Crystal	Symmetry	System	Theory	Result
double perovskite Cs₂AgAsCl₆	Fm3̄m	-	SevenNet-0 (machine-learned potential)	elastic constant C11 21.49 GPa; elastic constant C12 22.47 GPa; elastic constant C44 7.93 GPa
tetragonal CeLaTa₂Se₂	P4mm	-	SevenNet-l3i5 (machine-learned potential)	elastic constant C11 97.25 GPa; elastic constant C12 77.98 GPa; elastic constant C13 45.15 GPa; elastic constant C33 96.69 GPa; elastic constant C44 -8.31 GPa
rhombohedral SbGaPAs	R3m	-	PET-OMAD-S (machine-learned potential)	elastic constant C11 77.64 GPa; elastic constant C12 29.63 GPa; elastic constant C13 18.24 GPa; elastic constant C33 46.22 GPa; elastic constant C44 -12.17 GPa
cubic CsKPdF₆	F4̄3m	-	PBE	elastic constant C11 23.16 GPa; elastic constant C12 9.60 GPa; elastic constant C44 -0.19 GPa
Li2PtCd	F-43m	on the lattice of Li2PtGa	PET-OMAD-S (machine-learned potential)	elastic constant C11 141.2 GPa; elastic constant C12 145.9 GPa; elastic constant C44 40.89 GPa
cubic BaClI	F4̄3m	fixed SrClI cell	PBE	elastic constant C11 60.04 GPa; elastic constant C12 29.95 GPa; elastic constant C44 -0.25 GPa
Heusler MnNi₂Ge	-	-	MACE-MPA-0 (machine-learned potential)	elastic constant C11 159.9 GPa; elastic constant C12 161.9 GPa; elastic constant C44 80.18 GPa
Mg2Br3I	P-6m2	-	PET-MAD-S 1.6 (machine-learned potential)	elastic constant C11 30.22 GPa; elastic constant C12 31.02 GPa; elastic constant C13 10.71 GPa; elastic constant C33 102.3 GPa; elastic constant C44 14.20 GPa